Within DD-r2SCAN, a Ru dopant on an Al site in corundum (aluminum oxide) (total magnetic moment 3 μB for q = +2 and 2 μB for q = +1) is found to have a (2+/1+) CTL above the VBM of 2.26 eV and a (2+/1+) CTL below the CBM of 7.89 eV.

The reaction SiMe3(NEt2) → SiMe3* + NEt2* (SiMe3(NEt2) = (diethylamino)trimethylsilane) on amorphous HfO2 with 6.7 OH per 100 Å² of surface (supercell area of 1.19 nm²) was studied in r2SCAN+rVV10 (remark: not checked against measurements; a product has no bond to the surface, and might desorb; one patch of a glass that a learned potential made), where its energy of the adsorbed products relative to the separated reactants equals -0.62 eV.

wurtzite AlN with Sc on 27.1% of the cation sites (stress-free, one quasi-random Al35Sc13N48 cell, uniform polarization reversal through the layered hexagonal structure) was studied in HSE06 on r2SCAN+rVV10 geometries, where its calculated energy band gap (at the transition state) equals 3.15 eV.

Within r2SCAN on r2SCAN+rVV10 geometries, a C atom (in C2H5O; bonded to 3 H and C) of reacted EtOH (split into C2H5O (on Ga) and H (on N)) on clean GaN(10-10) slab (at a coverage of 1.01/nm²) (remark: other products may be lower) is found to have a Bader charge on C in the ground state of -0.04 e, a Q_Bader of C (final state, incl. core-hole charge) of -1.10 e and a Bader electron gain ΔN of the adsorbate in response to core ionization (overestimates the transferred charge) of 0.16.